[HSE06] tetragonal ZnFe2Hf2 (P4/mbm, #127), neutral vacancy on the hafnium sublattice, 30-atom cell, from the pure elements (remark: doubtful: it includes the strain energy of another functional's geometry): formation energy = 0.85 eV
[HSE06] orthorhombic RhNbP (Pnma, #62), neutral vacancy on the phosphorus sublattice, 24-atom cell, from the pure elements (remark: doubtful: it includes the strain energy of another functional's geometry): formation energy = 3.36 eV
[r2SCAN+rVV10] orthorhombic MoTiW2Se8 (Pmm2, #25), neutral vacancy on the selenium sublattice (next to 2 Ti and 1 W), 24-atom cell, from the pure elements: formation energy = 2.12 eV
[PBEsol] monoclinic ZrHfY2N4 (P2/m, #10), neutral vacancy on the hafnium sublattice, 64-atom cell, from the pure elements (remark: doubtful): formation energy = 4.50 eV
[PBEsol] tetragonal Cr2La2CSi2 (I4/mmm, #139), neutral vacancy on the chromium sublattice, 35-atom cell, from the pure elements: formation energy = 2.47 eV
[PBEsol] cubic Al4TaHf (F-43m, #216), neutral aluminum antisite on the tantalum site, 24-atom cell, from the pure elements: formation energy = 1.22 eV
[HSE06] trigonal Zn6Au3La2 (P31m, #157), neutral vacancy on the zinc sublattice (8-fold site), 33-atom cell, from the pure elements (remark: doubtful: it includes the strain energy of another functional's geometry): formation energy = 0.84 eV
[r2SCAN] tetragonal Cr2WTa (P4/mmm, #123), neutral vacancy on the chromium sublattice, 32-atom cell, from the pure elements: formation energy = 2.63 eV
[r2SCAN+rVV10] Ti4MoRu3 (P4/mmm), neutral Mo vacancy, 32-atom cell, from the pure elements: formation energy = 2.00 eV
[PBEsol] tetragonal Zn3AgAu4Sr2 (P-4m2, #115), neutral vacancy on the gold sublattice (site 3 of 3), 30-atom cell, from the pure elements: formation energy = 0.72 eV
[SevenNet-l3i5 (machine-learned potential)] V2Ru3Ir3 (Pm), neutral Ru-on-V antisite (site 1 of 2), 32-atom cell, from the pure elements: formation energy = 0.91 eV
[r2SCAN] V6MoFe (Pm-3), neutral Mo vacancy, 32-atom cell, from the pure elements: formation energy = 2.63 eV
[PBEsol] monoclinic MnCuSeTe (Cm, #8), neutral vacancy on the manganese sublattice, 32-atom cell, from the pure elements: formation energy = 1.14 eV
[LDA] hexagonal RuLa (P63/mmc, #194), neutral interstitial carbon atom, 32-atom cell, from the pure elements (remark: doubtful: it includes the strain energy of another functional's geometry): formation energy = 0.67 eV
[r2SCAN] MnNi2Al4 (R-3m), neutral Mn vacancy, 28-atom cell, from the pure elements: formation energy = 0.44 eV
[LDA] CaCuO2 (Cmmm), neutral Ca vacancy, 32-atom cell, from the pure elements (remark: doubtful: it includes the strain energy of another functional's geometry): formation energy = 8.62 eV
[PBEsol] hexagonal CuNbMg14 (P-6m2, #187), neutral vacancy on the magnesium sublattice (next to 2 Cu and 10 Mg), 48-atom cell, from the pure elements: formation energy = 0.73 eV
[PBEsol] triclinic ordered Si0.5Ge0.3125Sn0.1875 (P1, #1), neutral vacancy on the silicon sublattice (site 6 of 8), 32-atom cell, from the pure elements: formation energy = 0.84 eV
[SevenNet-0 (machine-learned potential)] trigonal Mo3TiZr2N6 (P312, #149), neutral vacancy on the nitrogen sublattice, 36-atom cell, from the pure elements: formation energy = 2.18 eV
[HSE06] hexagonal CoRuTa (P63/mmc, #194), neutral vacancy on the cobalt sublattice, 36-atom cell, from the pure elements (remark: doubtful: it includes the strain energy of another functional's geometry): formation energy = 0.53 eV
[PET-MAD-S 1.6 (machine-learned potential)] monoclinic WNbS2Se2 (Cm, #8), neutral interstitial copper atom, 24-atom cell, from the pure elements (remark: doubtful: it includes the strain energy of another functional's geometry): formation energy = -0.33 eV
[TM] orthorhombic Bi2Pd4Hf3Sb2 (Fmm2, #42), neutral vacancy on the palladium sublattice, 33-atom cell, from the pure elements (remark: doubtful: it includes the strain energy of another functional's geometry): formation energy = 1.93 eV
[r2SCAN] Sc2In2GaN5 (Immm), neutral Ga-on-Sc antisite, 30-atom cell, from the pure elements: formation energy = 4.02 eV
[PBEsol] trigonal Cu2GeSe3 (copper germanium selenide) (P31m, #157), neutral vacancy on the copper sublattice (site 2 of 2), 36-atom cell, from the pure elements: formation energy = 0.35 eV
[MACE-MPA-0 (machine-learned potential)] orthorhombic ZnCa3O4 (Pmn21, #31), neutral zinc antisite on the calcium site (site 1 of 2), 32-atom cell, from the pure elements: formation energy = 3.23 eV
[r2SCAN+SOC] Ta2TiC2Si (I4mm), neutral Si vacancy, 30-atom cell, from the pure elements: formation energy = 1.38 eV
[LDA] YZrSb (I4/mmm), neutral Zr vacancy, 30-atom cell, from the pure elements (remark: doubtful: it includes the strain energy of another functional's geometry): formation energy = 1.87 eV
[MACE-MPA-0 (machine-learned potential)] triclinic CuMg2TeO6 (P1, #1), neutral vacancy on the oxygen sublattice (site 5 of 6), 30-atom cell, from the pure elements: formation energy = 2.83 eV
[PBEsol] tetragonal ZnAg2GeTe4 (I-42m, #121), neutral zinc antisite on the germanium site, 32-atom cell, from the pure elements: formation energy = -0.34 eV
[PBEsol] rhombohedral ordered PdIn0.75Al0.25 (R3, #146), neutral vacancy on the aluminum sublattice, 32-atom cell, from the pure elements (remark: doubtful): formation energy = 2.81 eV
[PBEsol] monoclinic HgCd5Se4Te2 (Cm, #8), neutral cadmium antisite on the tellurium site (next to 4 Cd), 36-atom cell, from the pure elements: formation energy = 2.53 eV
[HSE06] monoclinic ordered Sn0.0625Ge0.1875Si0.75 (Cm, #8), neutral native silicon interstitial, 48-atom cell, from the pure elements (remark: doubtful: it includes the strain energy of another functional's geometry): formation energy = 3.06 eV